Calculated properties

Calculations on one In atom on free-standing pristine monolayer InSe (at the transition state for passing through) with r2SCAN+rVV10 yield an energy required to deform the sheet of 2.90 eV.

With rev-vdW-DF2, we obtain for Cr/1H-TaS2 monolayer with one upper-face S monovacancy (one Cr atom, no substrate) (at the first-order saddle point of the penetration path) an energy required to deform the sheet of 3.80 eV.